First-principles data

WC gives Sr6CSeCl6 (space group P4/mmm) an elastic constant C44 of 12.24 GPa, a Poisson's ratio (Hill average) of 0.268, a longitudinal speed of sound in a polycrystal of 4.385 km/s, a transverse speed of sound in a polycrystal of 2.470 km/s and an elastic Debye temperature of 265.9 K. MACE-MPA-0 (machine-learned potential) gives CsGeO6I (space group P312) an elastic constant C44 of 4.86 GPa, a Poisson's ratio (Hill average) of 0.301, a longitudinal speed of sound in a polycrystal of 3.681 km/s, a transverse speed of sound in a polycrystal of 1.964 km/s and an elastic Debye temperature of 249.6 K. MACE-MPA-0 (machine-learned potential) gives La2PdCuO6 (lanthanum palladium copper oxide) (space group R-3) an elastic constant C44 of 46.16 GPa, a Poisson's ratio (Hill average) of 0.365, a longitudinal speed of sound in a polycrystal of 5.407 km/s, a transverse speed of sound in a polycrystal of 2.491 km/s and an elastic Debye temperature of 359.9 K. MACE-MPA-0 (machine-learned potential) predicts that Co2AuSn (space group P4/mmm) has an elastic constant C44 of 83.77 GPa, a Poisson's ratio (Hill average) of 0.346, a longitudinal speed of sound in a polycrystal of 3.959 km/s, a transverse speed of sound in a polycrystal of 1.922 km/s and an elastic Debye temperature of 262.4 K. SevenNet-0 (machine-learned potential) predicts that Nb2Co2In (space group P4/mbm) has an elastic constant C44 of 35.38 GPa, a Poisson's ratio (Hill average) of 0.406, a longitudinal speed of sound in a polycrystal of 4.828 km/s, a transverse speed of sound in a polycrystal of 1.924 km/s and an elastic Debye temperature of 260.3 K. PET-OMat-S (machine-learned potential) gives intermetallic Ta7Ni6 (space group R-3m) an elastic constant C44 of 78.32 GPa, a Poisson's ratio (Hill average) of 0.308, a longitudinal speed of sound in a polycrystal of 4.733 km/s, a transverse speed of sound in a polycrystal of 2.491 km/s and an elastic Debye temperature of 340.1 K. MACE-MPA-0 (machine-learned potential) gives ScPt5As (scandium platinum arsenide) (space group P4/mmm) an elastic constant C44 of 64.90 GPa, a Poisson's ratio (Hill average) of 0.348, a longitudinal speed of sound in a polycrystal of 4.205 km/s, a transverse speed of sound in a polycrystal of 2.031 km/s and an elastic Debye temperature of 266.9 K. vdW-DF-C09 predicts that Co3CuN (cobalt copper nitride) (space group Pm-3m) has an elastic constant C44 of 83.83 GPa, a largest spin moment on one atom of 1.125 μB, a Poisson's ratio (Hill average) of 0.301, a longitudinal speed of sound in a polycrystal of 6.593 km/s, a transverse speed of sound in a polycrystal of 3.519 km/s and an elastic Debye temperature of 542.0 K.